First-principles data

Formula  Symmetry  Case  Method  Remark  Result  experiment
MgScRhPt  F-43m, #216  -  DFT-LDA  -  density of states N(E) averaged over approximately EF ± 0.4 eV 0.511 states/eV per atom  -
LaCrCl2F4  I4/mmm, #139  AFM, alternating (110) planes  HSE06 hybrid DFT  -  max. atomic spin moment ms 2.876 Bohr magnetons  -
Cd3Al2S5Se  R3, #146  lattice parameters set to Zn3Al2S5Se values  r2SCANh  -  calculated band gap 3.2 eV  -
CaAu5  P6/mmm  -  r2SCAN meta-GGA  -  calculated band gap 0.0 eV  CaAu5 (AuBe5 type, F-43m): band gap 0 eV (a metal, no gap)
Sc2BiSe  Pmmn, #59  -  r2SCAN meta-GGA  -  ρ 6.618 g/cm3; average nearest-neighbor distance ⟨dNN⟩ 2.787 Å; lattice parameter along the a axis 4.018 Å; unit cell dimension b 5.774 Å; unit-cell edge length c 8.171 Å; average Bi-site bond length (6 nearest neighbors) 2.955 Å  -
Ir3Si4  R-3m  -  HSE06 hybrid DFT  -  density of states N(E) averaged over approximately EF ± 0.2 eV 0.206 states/eV per atom  -
YRu3AlSn  P6/mmm, #191  -  GGA-PBEsol  -  atomic volume 18 A^3/atom  -
ZrAuGa  P63/mmc, #194  -  revTPSS  doubtful: it includes the strain energy of another functional's geometry  E_form -0.6 eV atom⁻¹  -
Mg2HgSSe2  Cmc21, #36  lattice parameters set to Cd2HgSSe2 values  HSE06 hybrid DFT  -  average nearest-neighbor distance ⟨dNN⟩ 2.571 Å; average Mg-site bond length (4 nearest neighbors) 2.606 Å  -
InSiS3  P-31m, #162  uniaxial strain ε = +2% along [1-100]  HSE06+D3  -  calculated Eg (direct) 2.928 eV; ΔE vs. the undeformed cell 2.828 meV/atom; uniaxial stress (tension positive) 2.067 GPa  -
TiMo2SSe5  P3m1, #156  -  r2SCAN+rVV10  -  E_form -0.8 eV atom⁻¹  -
CoNiAs  Pnma, #62  -  MACE-MPA-0 (machine-learned potential)  -  E_form -0.2 eV atom⁻¹  -
ZrTaPd8  Cmmm, #65  -  HSE06 hybrid DFT  -  atomic volume 16 A^3/atom  -
PbGe3Si14C2  Pm  -2% biaxial strain in the (100) plane  PET-MAD-S 1.6 (machine-learned potential)  -  atomic volume 19 A^3/atom  -
Ca2ScAgS4  P2/m, #10  uniaxial strain ε = +2.4% along [100]  r2SCAN meta-GGA  -  atomic volume 21 A^3/atom  -
CaZnPH  R-3m, #166  -  MS-B86bl  doubtful: it includes the strain energy of another functional's geometry  E_form -0.7 eV atom⁻¹  -